Compound, Space group, System, Functional, Remark, Highest-frequency Γ mode without LO–TO splitting [cm⁻¹]
lead tin zinc sulfide PbSn2ZnS4, Cm, -3% biaxial strain in the (100) plane, r2SCAN, without LO-TO splitting, 327
magnesium cadmium telluride MgCd5Te6, C222, -, HSE06, without LO-TO splitting, 247
Ti4Rh intermetallic, R-3m, -, MACE-MPA-0 (machine-learned potential), without LO-TO splitting, 234
Ga4CO4, I-4, -, SevenNet-l3i5+D3(BJ) (machine-learned potential), without LO-TO splitting, 691
Si3CO8, C2, -, r2SCAN, without LO-TO splitting, 1229
AuGaSSe, R3m, -, rVV10, without LO-TO splitting, 276
YScN2, Pmmn, "+1.5% biaxial strain in the (001) plane, other dimensions held", PET-OMat-S+D3(BJ) (machine-learned potential), without LO-TO splitting, 564
NiCu4 intermetallic, I4/m, on the lattice of TiCu4, r2SCAN, without LO-TO splitting, 197
alpha-Sr2CrO4, I4/mmm, -, PBEsol, without LO-TO splitting, 560
strontium copper phosphide SrCu2P4, I4/mmm, -, PET-MAD-S 1.6 (machine-learned potential), without LO-TO splitting, 468
magnesium zinc oxide MgZn2O3, I4/mmm, at 3 GPa, PBEsol, without LO-TO splitting, 524
KH, R3m, -, PBEsol, without LO-TO splitting, 786